First-principles data

DFT-r2SCAN gives an interstitial Co atom in ZnSe (zinc selenide) a shortest Co–Se separation, defect charge +2 of 2.42 Å. DFT-HSE06 gives an interstitial Co atom in wurtzite cadmium selenide a shortest Co–Se separation, defect charge +2 of 2.43 Å and a shortest Co–Se separation, defect charge +1 of 2.44 Å.